According to r2SCAN, an O atom (bonded to 3 In; 2.04 Å from the defect) at interstitial H (charge +1; as a hydroxyl; nearest metals In at 2.5 Å, In at 2.5 Å, In at 2.8 Å, In at 3.0 Å and In at 3.3 Å) in amorphous In-Ga-Zn-O (In:Ga:Zn = 4:1:1) (remark: not checked against measurements; a learned potential made the glass; without the cell's charged background, about 0.2 eV higher per unit of positive charge; with the core hole its sign may differ) has an O 1s XPS binding energy shift (initial-state approximation) referenced to the mean of all O sites in the defect-free film of -0.21 eV and an initial-state ΔBE(O 1s) vs. the same atom without the defect of 0.13 eV.

According to r²SCAN+rVV10, the band of the bend of OH bonded to Ga and Mo (one mode per cell) at the reacting site before the step O-MoO2Cl* + H2O → O-MoO2(OH)* + HCl (earlier: MoO2Cl2 binds at O-H and loses Cl as HCl) on amorphous InGaZnO4 with 6.9 OH per nm² (1.2 nm² cell) (remark: not checked against measurements; one small patch, and a learned potential made the glass) has an IR intensity per cell with the field normal to the surface of 2.6 km/mol.

According to optB86b-vdW on r²SCAN geometries, Ag_Si in iridium monosilicide (Pnma) (remark: not checked against measurements) has a solution energy of Ag relative to bulk Ag and bulk Si of 3.37 eV.

At the r2SCAN level, the 14 O atoms (those within 4 Å of the defect) at an O vacancy holding one H (charge -1; as H on metal; the missing O was bonded to 4 Zn; nearest metals Zn at 1.8 Å, Zn at 1.9 Å, Zn at 2.1 Å, Zn at 2.1 Å and Ga at 3.5 Å) in amorphous In-Ga-Zn-O (In:Ga:Zn = 5:1:6) (remark: not checked against measurements; a learned potential made the glass; it may ionize in a larger cell; metals trap two of the electrons, and in HSE06 such forms are almost never as stable as charge +1; without the cell's charged background, about 0.2 eV higher per unit of positive charge) shows a mean O 1s ΔBE (initial state, same atoms, defective minus defect-free) of -0.16 eV.

According to r²SCAN+rVV10, the band of the rock of CH3 bonded to Si (mixed with the antisymmetric Si-C stretch of CH3 bonded to Si; the 2nd highest in wavenumber of 3 such; 2 modes per cell) at the reacting site before the step O-SiMe3* + ZrCp(NMe2)3 → O-Zr(C5H5)(NMe2)2* + SiMe3(NMe2) (earlier: SiMe3(NMe2) binds at O-H and loses NMe2 as HNMe2) on hydroxylated (101) face of α-cristobalite SiO2 with 4.9 OH nm⁻² present as single silanols (A_cell = 1.6 nm²) (remark: such values missed their lab check in r2SCAN+rVV10) has an intensity-weighted ⟨ν̃_harm⟩ of 762 cm^-1 and a harmonic vibrational frequency upon H-to-D isotopic substitution of 621 cm^-1.

According to r²SCAN+rVV10, K_i in stibnite (antimony sulfide) (remark: this charge state isn't settled) has a d_min(K–S), q = -1 of 2.84 Å.

At the r²SCAN+rVV10 level, the band of the twist of NH2 bonded to Hf and Si (the lower in wavenumber of 2 such; one mode per cell) at the reacting site after the step N-HfCl(NH2)2* + NH3 → N-Hf(NH2)3* + HCl (earlier: HfCl4 binds at N-H and loses Cl as HCl, then NH3 replaces the grafted group's Cl with NH2, releasing HCl (twice)) on β-Si3N4(0001) with 6.0 NH2/nm² and 6.0 NH/nm² (A_cell = 1.5 nm²) (remark: not checked against measurements; the product may have lower forms) shows an IR intensity per cell with the field normal to the surface of 0.5 km/mol.

According to rev-vdW-DF2, adsorbed SiHN(CH2CH(CH3)(O))(CH3)2 on the (111) surface of nickel (remark: this method missed its lab check) has a formation energy with gas-phase CH4, H2O, NH3, SiH4 and H2 molecules as reference of 2.30 eV.

At the LAK on r²SCAN geometries level, an In atom (bonded to 6 O; to 5 O without the defect; 2.57 Å from the defect) at interstitial H (charge -1; as a hydroxyl; nearest metals In at 2.4 Å, In at 2.6 Å, In at 2.6 Å, In at 2.9 Å and In at 2.9 Å) in amorphous In2O3 (remark: such values missed their lab check, which had only other elements; a learned potential made the glass; it may ionize in a larger cell; metals trap two of the electrons, and in HSE06 such forms are almost never as stable as charge +1; includes a lasting rearrangement of the glass) shows a C_Q(¹¹⁵In) of -136 MHz.

According to r²SCAN+rVV10//rev-vdW-DF2, CH3OH* → CH3* + OH* on Si-terminated Mo5Si3(110) (remark: not checked against measurements) has a reaction energy with each species adsorbed separately of -1.50 eV.

According to r2SCAN, oxygen vacancy near the a-HfO2/a-Al2O3 interface (distance to interface 1 = 5.0 Å, in a-Al2O3, Al coordination number 3, E_F − E_VBM(a-HfO2) = 0, μ from the O2 molecule) (remark: one site in one model; includes a wider rearrangement of the stack; not converged with the cell's size; an unsure charge correction; not checked against measurements) has a formation energy for a defect charge of +1 of 4.56 eV.

According to r²SCAN+rVV10//rev-vdW-DF2, the reaction Ti(CH3)(NH2)Cp2* + H* → Ti(NH2)Cp2* + CH4* on N/Ti-terminated TiN(100) (remark: this method puts whole depositions too far uphill) has a reaction energy with each species adsorbed separately of -1.61 eV.